PBE+D3(BJ) run on InGa₅PAs₅ (P3m1, No. 156), Si on the As site (site 4 of 5), substituted fraction x = 1/15 (remark: doubtful: it includes the strain energy of another functional's geometry) finished: substitution energy E_sub = 1.1 eV
DFT-r2SCAN run on VW₂N₃ (Amm2, No. 38), neutral N vacancy (next to 4 V and 2 W), calculated in a cell of 30 atoms finished: mean outward relaxation of the nearest neighbours around the defect = 0.020 Å, maximum host-atom displacement = 0.048 Å
WC run on ordered Ga₀.₆Al₀.₄P (11-20) (R3m, No. 160), 7.8 Å thick film (remark: doubtful: it includes the strain energy of another functional's geometry) finished: surface energy = 0.9 J/m^2
DFT-PBE run on Zr₂Ga (I4/mcm, No. 140) finished: mean density of states in a window of roughly ±0.4 eV centred on E_F = 0.999 states/eV per atom
DFT-PBEsol run on LiHg₃ (P6₃/mmc, No. 194), neutral B interstitial, 24-atom supercell at +1.2% (0001) epitaxial strain finished: mean density of states in a window of roughly ±0.4 eV centred on E_F = 0.298 states/eV per atom
DFT-r2SCAN run on ScYN₂ (C2, No. 5) finished: calculated E_g = 0.5 eV
DFT-PBE run on Ga2SiO5 (Pnma), neutral O vacancy (site 2 of 4), 32-atom cell, from the pure elements finished: energy of formation = 4.3 eV
DFT-PBEsol run on CoFe (1 0 0) (Cmmm, No. 65), 8.3 Å thick film finished: mean density of states in a window of roughly ±0.2 eV centred on E_F = 1.036 states/eV per atom, spin polarization ratio near the Fermi energy = -70.31 %, maximum site-projected spin moment = 2.861 μB
DFT-PBE run on antifluorite K₂O (Fm-3m, No. 225), neutral K vacancy, calculated in a cell of 48 atoms finished: total spin moment per cell = 0.999 μB, maximum site-projected spin moment = 0.089 μB
HSE06@PBE run on AlGa₅P₆ (0 1 0) (Cm, No. 8), 11.7 Å thick film finished: calculated lowest direct bandgap = 2.404 eV
PET-MAD-S 1.6 (machine-learned potential) run on ordered ZnSe₀.₂Te₀.₈ (R3m, No. 160) (remark: without LO-TO splitting) finished: ω_max(Γ) = 220 1/cm
DFT-PBE run on Ti₂NbMoN₄ (P3m1, No. 156), neutral N vacancy (next to 6 Ti), 32-atom supercell, elemental reference states finished: energy of formation = 3.3 eV
PET-OMat-S (machine-learned potential) run on AgGa4 (Ccce) finished: highest zone-center phonon frequency of the computed cell = 170.8 1/cm
r²SCAN+rVV10 run on chalcostibite CuSbS₂ (1 0 0), 9.0 Å thick film finished: surface energy = 0.6 J/m^2
MACE-MPA-0 (machine-learned potential) run on Ba2TiMnO6 (P4/mmm) (remark: not the ground state) finished: atomic volume = 13 Å3/atom
RPBE run on Cd₄TeSe₂S (P-42m, No. 111) (remark: doubtful: it includes the strain energy of another functional's geometry) finished: energy relative to the composition-weighted average of Cd₄Se₃S and Cd₄Te₃S in their P-43m forms = 7.943 meV per atom
DFT-PBE run on monoclinic Cr₃Se₄ (1 1 0) (C2/m, No. 12), 7.0 Å thick film finished: net spin moment = 1.4 μB/atom
DFT-PBE run on IrPtAl₂ (P4/mmm, No. 123), neutral Al-on-Pt antisite defect, 32-atom supercell, elemental reference states finished: energy of formation = 1.9 eV
BLYP run on PtPdSi (P31m, No. 157), neutral Si vacancy (next to 6 Pd and 3 Pt), 27-atom supercell, elemental reference states (remark: doubtful: it includes the strain energy of another functional's geometry) finished: energy of formation = 1.4 eV
DFT-PBEsol run on Si₃CGe₂ (Cm, No. 8) finished: mean density of states in a window of roughly ±0.4 eV centred on E_F = 0.145 states/eV per atom
PBE+D3(BJ) run on HfTi₃N₄Cl₄ (Cmm2, No. 35) finished: atomic volume = 17 Å3/atom
AM05 run on YLuO₃ (11-20) (P6₃/mmc, No. 194), 5.5 Å thick film finished: valence band maximum below the vacuum level = 3.9 eV
DFT-PBEsol run on L12 Fe3Ga (Pm-3m), Zn substituting for Ga, 12.5% Zn finished: a = 3.597 Å, doped-site bond distance d_avg, averaged over the 12 nearest neighbours = 2.540 Å, volume change per atom = -0.131 %
HSE06@PBE run on sellaite (MgF₂), (0 0 1) surface plane, 6.0 Å thick film finished: valence band maximum below the vacuum level = 10.1 eV